Task: estimate the r2SCAN ΔSCF on r2SCAN+rVV10 geometries result for a surface Hf atom (bonded to 6 O, and to O of the adsorbate; 2.0 Å below the adsorbate-free surface's top heavy atom) beside intact adsorbed iPrOH on hydroxylated monoclinic HfO2(-111), with 2.3 terminal OH, 2.3 bridging OH and 2.3 H2O per nm² (coverage 0.76 per nm²) (remark: its lab check passed, but had no case like this; its calibration, in a metal, may not carry over; less sure for a transition metal in a compound).
Answer: Hf 4f7/2 BE (vs. E_vac of the adsorbate-free surface, one-point calibration to experiment) 21.14 eV